Computed values

An O atom (bonded to 1 In and 3 Zn; 3.85 Å from the defect) at interstitial H (charge -1; as a hydroxyl; nearest metals Zn at 2.4 Å, Ga at 2.4 Å, Zn at 2.5 Å, In at 2.7 Å and In at 2.8 Å) in InGaZnO4 in the amorphous state was studied in r2SCAN meta-GGA (remark: such values missed their lab check; a learned potential made the glass; metals trap two of the electrons, and in HSE06 such forms are almost never as stable as charge +1), where its nuclear quadrupole coupling constant C_Q of ¹⁷O equals -1.42 MHz and its η (EFG) equals 0.82.